compound & symmetry & case & functional & remark & result \\
\hline
alpha-Al$_2$O$_3$ & - & Al-site Zn paired with Al-site Ca (Zn$_{Al}$–Ca$_{Al}$), minimum-energy configuration at every charge state & r²SCAN & not checked against measurements & defect relaxation volume in charge state -1 at E$_F$ = E$_{VBM}$ 16.4 Å³; relaxation volume at charge -1, Fermi level at the bottom of the conduction band 8.5 Å³ \\
tetragonal ZrO$_2$ & #137 & tetragonal structure, [100] uniaxial tensile stress, remaining stresses relaxed to zero & r²SCAN & past the first instability in r2SCAN & true stress at 17.5% elongation 22.2 GPa; true stress at 20% elongation 23.2 GPa; true stress at 22.5% elongation 24.5 GPa; true stress at 25% elongation 25.8 GPa; true stress at 27.5% elongation 26.9 GPa; true stress at 30% elongation 27.4 GPa \\
gas-phase electron-attachment dissociation of YCl$_3$(NC5H5) into [YCl$_2$(NC5H5)]⁻ + Cl & - & py: pyridine & r²SCAN-D4//ωB97X-D3(BJ) & not checked against measurements & thermodynamic energy threshold E$_{thr}$ at 0 K 3.27 eV \\
OH-terminated amorphous SiO$_2$ (4.1 OH nm⁻²) & - & reaction O-H* + Zr(NMe2)4 → O-Zr(NMe2)3* + HNMe2 (first ligand exchange), simulation box cross-sectional area: 1.45 nm2 & r²SCAN+rVV10 & this method missed its lab check on barriers; a higher saddle may lie on the way; a lower path may exist; one patch of a glass that a learned potential made; other bonds change too; the saddle covers only a later part of the step; the saddle covers only part of the step & ΔE‡_rev (adsorbed products → TS) 0.17 eV \\
orthorhombic Sb2Se3 & Pnma & Gd on Sb's site, on the 4c site with 6 Se neighbours at a mean 2.95 Å, with the pure elements as reservoirs & r²SCAN+rVV10 with HSE06 band edges & the guest's 4f shell is frozen; not checked against measurements & ΔH$_f$ (E$_F$ = E$_{VBM}$ + E$_g$/2) -4.51 eV; most stable charge state with the Fermi level at midgap 0.00 e \\
amorphous oxide with a metal composition of In:Ga:Zn = 2:1:3 & - & O atom (neighbours Ga at 1.89 Å (which has 5 O), Zn at 1.96 Å (4 O), Zn at 2.02 Å (4 O)), quenched, defect-free, sample ID 1, 1 eV broadening applied, energy calibrant: measured ZnO peak & LAK with a full core hole on r²SCAN geometries & such values missed their lab check; a learned potential made the glass & O K-edge onset energy (σ = 0.25 Mb) 531.94 eV; center of mass of the O K-edge XAS spectrum between 528 and 548 eV 538.33 eV; X-ray absorption peak energy E$_p$ (O K edge, 1st of 3 peaks) 533.7 eV; E$_{peak}$ (O K-edge XAS, 2nd of 3 peaks) 535.8 eV; O K-edge XAS peak energy E$_{peak}$ (3rd of 3) 544.3 eV \\
zinc-blende InP & #216 & In on the P site (In$_{P}$), charge +2, spin 1, about C3v symmetry, nucleus: P with 4 In at 2.54 to 2.55 Å, 8.39 Å from the atom with the most spin, mean of 6 alike & DD-PBE0 on HSE06 geometries & the ground state is unsure; the isotropic part lacks core polarization & isotropic ³¹P hyperfine coupling constant 9.77 MHz; dipolar ³¹P hyperfine coupling T (A∥ = A$_{iso}$ + 2T) 2.56 MHz \\
initial complex formed between Ti(OH)$_2$I$_2$ and H$_2$O in the gas phase before protolytic cleavage to Ti(OH)$_3$I and HI & - & singlet spin state & PW6B95-D3(BJ)//ωB97X-D3(BJ) & not checked against measurements & relative enthalpy ΔH at 298 K (isolated reactants taken as zero) -40.5 kJ mol⁻¹ \\